First-principles data

## C3H3BrN2 (No. 14)
r2SCAN + spin-orbit coupling results
valence spin splitting: 0.00 meV
valence spin splitting coefficient α: 0.00 eV Å
conduction spin splitting: 0.00 meV
conduction spin splitting coefficient α: 0.00 eV Å

## ScO2 (No. 12)
r2SCAN + spin-orbit coupling results
valence spin splitting: 0.00 meV
valence spin splitting coefficient α: 0.00 eV Å
conduction spin splitting: 0.00 meV
conduction spin splitting coefficient α: 0.00 eV Å

## C5H6O3 (No. 19)
r2SCAN + spin-orbit coupling results
valence spin splitting: 1 meV
conduction spin splitting: 0.00 meV

## MoSb2O6 (P-1)
r2SCAN + spin-orbit coupling results
valence spin splitting: 0.00 meV
valence spin splitting coefficient α: 0.00 eV Å
conduction spin splitting: 0.00 meV
conduction spin splitting coefficient α: 0.00 eV Å

## InSc2IO8 (No. 65)
r2SCAN + spin-orbit coupling results
valence spin splitting: 0.00 meV
valence spin splitting coefficient α: 0.00 eV Å
conduction spin splitting: 0.00 meV
conduction spin splitting coefficient α: 0.00 eV Å

## MgGeSe2 (No. 164)
r2SCAN + spin-orbit coupling results
valence spin splitting: 0.00 meV
valence spin splitting coefficient α: 0.00 eV Å
conduction spin splitting: 0.00 meV
conduction spin splitting coefficient α: 0.00 eV Å

## Ra2Mg(BO3)2 (R-3m)
r2SCAN + spin-orbit coupling results
valence spin splitting: 0.00 meV
valence spin splitting coefficient α: 0.00 eV Å
conduction spin splitting: 0.00 meV
conduction spin splitting coefficient α: 0.00 eV Å

## BeNaH3 (No. 14)
r2SCAN + spin-orbit coupling results
valence spin splitting: 0.00 meV
valence spin splitting coefficient α: 0.00 eV Å
conduction spin splitting: 0.00 meV
conduction spin splitting coefficient α: 0.00 eV Å

## LiTi2P3O12 (No. 167)
r2SCAN + spin-orbit coupling results
valence spin splitting: 0.00 meV
valence spin splitting coefficient α: 0.00 eV Å
conduction spin splitting: 0.00 meV
conduction spin splitting coefficient α: 0.00 eV Å

## Be2CdBaCl8 (No. 148)
r2SCAN + spin-orbit coupling results
valence spin splitting: 0.00 meV
valence spin splitting coefficient α: 0.00 eV Å
conduction spin splitting: 0.00 meV
conduction spin splitting coefficient α: 0.00 eV Å

## AlSb2Se2Cl4 (No. 2)
r2SCAN + spin-orbit coupling results
valence spin splitting: 0.00 meV
valence spin splitting coefficient α: 0.00 eV Å
conduction spin splitting: 0.00 meV
conduction spin splitting coefficient α: 0.00 eV Å

## phenacite-type MoLi2O4
r2SCAN + spin-orbit coupling results
valence spin splitting: 0.00 meV
valence spin splitting coefficient α: 0.00 eV Å
conduction spin splitting: 0.00 meV
conduction spin splitting coefficient α: 0.00 eV Å

## Tl2BrF3 (No. 12)
r2SCAN + spin-orbit coupling results
valence spin splitting: 0.00 meV
valence spin splitting coefficient α: 0.00 eV Å
conduction spin splitting: 0.00 meV
conduction spin splitting coefficient α: 0.00 eV Å

## C8H22Br2Si3 (No. 15)
r2SCAN + spin-orbit coupling results
valence spin splitting: 0.00 meV
valence spin splitting coefficient α: 0.00 eV Å
conduction spin splitting: 0.00 meV
conduction spin splitting coefficient α: 0.00 eV Å

## PbCdO3 (Pnma)
r2SCAN + spin-orbit coupling results
valence spin splitting: 0.00 meV
valence spin splitting coefficient α: 0.00 eV Å
conduction spin splitting: 0.00 meV
conduction spin splitting coefficient α: 0.00 eV Å

## TlCd2SbO6 (R3)
r2SCAN + spin-orbit coupling results
valence spin splitting: 36 meV
conduction spin splitting: 0.00 meV
conduction spin splitting coefficient α: 0.06 eV Å